Simulation summary

- a-Sb-Se-Ge-Te (28 at.% Se, 9 at.% Ge and 8 at.% Te, balance Sb): r²SCAN with HSE06's shift (remark: a learned potential made the glass; this method failed a lab check: Tauc gap, between like materials) theoretical Tauc gap energy E_T 0.484 eV
- a-SiBON (36.6 at.% Si, 3.2 at.% B, 24.7 at.% O and 35.5 at.% N): r2SCAN (remark: a learned potential made the glass) static dielectric constant ε_0 6.44